DFT results

## Sr₄BiSbO (Cmcm, No. 63)
DFT (r2SCAN) results
Sb–neighbour distance averaged over the 9 closest atoms: 3.502 Å

## Mg₂Ag₂BiSb (Imma, No. 74)
DFT (r2SCAN) results
Sb–neighbour distance averaged over the 9 closest atoms: 3.034 Å

## Hf4Ti8Bi3Sb (Cm)
DFT (r2SCAN) results
Sb–neighbour distance averaged over the 9 closest atoms: 2.923 Å
Bi–neighbour distance averaged over the 9 closest atoms: 2.954 Å